Computed values

r²SCAN+rVV10 run on CuH10As4O16 in P-1, #2 finished: compression modulus = 38 GPa
DFT (r2SCAN) run on MoTa4Ti in C2/m, #12 finished: compression modulus = 194 GPa
r²SCAN+U run on MnZrB2O6 in R-3, #148 finished: compression modulus = 147 GPa
DFT (r2SCAN) run on CrMgO4 in C2/m, #12 finished: compression modulus = 95 GPa
r²SCAN+U run on PbMnP2O8 in C2/m, #12 finished: compression modulus = 84 GPa
DFT (r2SCAN) run on CrP2 in C2/m, #12 finished: compression modulus = 179 GPa
DFT (r2SCAN) run on AgB2O4 in I-42d, #122 finished: compression modulus = 170 GPa
DFT (r2SCAN) run on Mn8Zr3Sc in Cm, #8 finished: compression modulus = 74 GPa
DFT (r2SCAN) run on NiRh4CuGa2 in P4/mmm finished: compression modulus = 219 GPa
DFT (r2SCAN) run on IrRhCrMo in Pmmm, #47 finished: compression modulus = 248 GPa
DFT (r2SCAN) run on Pd4LaSr3 in P4/mmm, #123 finished: compression modulus = 49 GPa
DFT (r2SCAN) run on ZnAgTi in P4/nmm, #129 finished: compression modulus = 109 GPa